Experimentally, FePd (disordered fcc, Fm-3m) has a saturation moment per atom of 1.5 μB (298 K, atomically disordered).
Task: estimate the DFT-PBEsol result for iron palladium (FePd) (R-3m, rhombohedral).
Answer: net magnetic moment 1.60 μB per atom

Q: What does r2SCAN+rVV10 give for a MnFeNi(110) slab (I4mm, tetragonal) (thickness t = 3.4 Å)?
A: The net magnetic moment is 2.59 μB per atom.

Q: What does DFT-PBEsol give for HfZrFe4 (P-6m2)?
A: The net magnetic moment is 0.92 μB per atom.

Task: estimate the DFT-PBEsol result for a MnFe2Ni3(001) slab (P2/m, monoclinic) (thickness t = 12.2 Å).
Answer: net magnetic moment 1.62 μB per atom

Task: estimate the DFT-PBEsol result for the (010) surface of CoNiCu (Imm2) (7.2 Å film).
Answer: net magnetic moment 0.79 μB per atom

Q: What does DFT (r2SCAN) give for a (001)-oriented film of Hf2Au (about 12 Å thick, with manganese in place of the outermost hafnium)?
A: The net magnetic moment is 1.59 μB per atom.

Q: What does DFT-PBE give for a FeBC(10-10) slab (P63mc, hexagonal) (thickness t = 4.7 Å) (remark: doubtful: the cells may differ in a second way, such as a distortion that only some of them made, so their differences needn't come from the stated change)?
A: The net magnetic moment is 0.86 μB per atom.

Task: estimate the DFT-PBEsol result for a CoCu(11-20) slab (P-6m2, hexagonal) (thickness t = 7.4 Å).
Answer: net magnetic moment 0.84 μB per atom

Q: What does DFT (LDA) give for a two-dimensional (2D) nanosheet of titanium(III) bromide (TiBr3) (R-3, rhombohedral) (layer count 2)?
A: The net magnetic moment is 0.25 μB per atom.

Q: What does DFT-PBEsol give for the (110) surface of L10 CoPt (P4/mmm) (5.6 Å film)?
A: The net magnetic moment is 1.23 μB per atom.

Q: What does PBEsol+U give for EuPtGa3 (Fmm2)?
A: The net magnetic moment is 1.41 μB per atom.

Q: What does DFT-PBEsol give for the (100) surface of Cu2Sb-type MnAlGe (P4/nmm) (5.8 Å film)?
A: The net magnetic moment is 0.77 μB per atom.

Q: What does DFT-PBEsol give for the (110) surface of Fe2PtCo (Pmmm) (4.2 Å film)?
A: The net magnetic moment is 2.06 μB per atom.

Task: estimate the DFT-PBE result for the (110) surface of L10 MnGa (P4/mmm) (7.7 Å film).
Answer: net magnetic moment 1.34 μB per atom

Task: estimate the RPBE result for HfCoNiSi2 (I-4m2).
Answer: net magnetic moment 0.14 μB per atom

Task: estimate the DFT (r2SCAN) result for a CoPdNi(11-20) slab (P3m1, trigonal) (thickness t = 5.2 Å).
Answer: net magnetic moment 1.02 μB per atom

Task: estimate the DFT-PBEsol result for a CoCu2(11-20) slab (P-3m1, trigonal) (thickness t = 6.2 Å).
Answer: net magnetic moment 0.56 μB per atom

Q: What does DFT-PBEsol give for a (110)-oriented film of magnesium monoxide (MgO) (about 12 Å thick, with copper in place of the outermost magnesium)?
A: The net magnetic moment is 0.09 μB per atom.

Experimentally, PrTiO3 (phase not stated) has a saturation moment per atom of 0.1 μB (4.2 K, net moment of non-collinear magnetic structure, magnetization).
Q: What does DFT-PBE give for PrTiO3 (R-3c, rhombohedral)?
A: The net magnetic moment is 0.50 μB per atom.

Q: What does DFT-PBEsol give for a (001) film of TiSi2 (about 7 Å thick, with V for the outermost Si)?
A: The net magnetic moment is 0.21 μB per atom.

As measured, MnFe2O4 (Fd-3m) has a saturation moment per atom of 0.697 μB (spinel, ceramic, extrapolated to 0 K, fired at 1330 C in air).
Task: estimate the DFT (r2SCAN) result for manganous ferrite (MnFe2O4) (Fd-3m, cubic).
Answer: net magnetic moment 1.59 μB per atom

Q: What does DFT-PBE give for a Tl2FeGeTe4(100) slab (I-42m, tetragonal) (thickness t = 4.1 Å)?
A: The net magnetic moment is 0.52 μB per atom.

Q: What does r2SCAN+rVV10 give for Ru2CoNi (Pmmm, orthorhombic) (remark: doubtful)?
A: The net magnetic moment is 0.43 μB per atom.

Q: What does DFT (r2SCAN) give for a (100)-oriented film of Fe2Ni3 (approximately 7 Å thick, {211} in cubic notation, with cobalt replacing the outermost nickel)?
A: The net magnetic moment is 1.85 μB per atom.